Crystal, Symmetry, Method, Density of states within about 0.4 eV of the Fermi level [states/eV per atom], Shear modulus (Hill average) [GPa], Young's modulus (Hill average) [GPa], Highest zone-centre vibration of the computed cell [cm⁻¹], Energy of mixing from CoV and CoNb in the P4/mmm structure [meV/atom], Poisson's ratio (Hill average)
Co4NbV3, "I4/mmm, #139", DFT (PBEsol), 1.179, 75.23, 204.3, 326.2, 31.76, 0.358